## amorphous InGaZnO4, In atom (bonded to 5 O; 3.90 Å from the defect) at an O vacancy (charge +2; the missing O was bonded to 1 In, 1 Ga and 2 Zn; nearest metals Zn at 2.2 Å, Zn at 2.4 Å, In at 2.4 Å, Ga at 3.0 Å and In at 3.6 Å)
r²SCAN results
remark: such values missed their lab check, which had only other elements; a learned potential made the glass; includes a lasting rearrangement of the glass
quadrupole coupling C_Q of ¹¹⁵In: -156 MHz
field-gradient asymmetry η: 0.38